Simulation summary

* LiNi3Ge (Cmcm, no. 63): r2SCAN meta-GGA ΔEf -0.2 eV/atom
* MgHf2Sn (P4/mmm, no. 123): r2SCAN meta-GGA ΔEf -0.2 eV/atom
* LaAu4As (F-43m, no. 216): r2SCAN meta-GGA ΔEf -0.5 eV/atom
* YHfAg6 (Pmm2, no. 25): r2SCAN meta-GGA ΔEf -0.1 eV/atom
* ordered Cs0.75Rb0.25O2 (I-42m, no. 121): r2SCAN+rVV10 ΔEf -1.0 eV/atom
* CaMgTe2 (Pmmn, no. 59): r2SCAN+rVV10 ΔEf -1.4 eV/atom
* Fe3NiPd12 (P4/mmm): r2SCAN meta-GGA ΔEf -0.1 eV/atom
* Bi2MnScO6 (C2/c, no. 15): r2SCAN+U ΔEf -2.2 eV/atom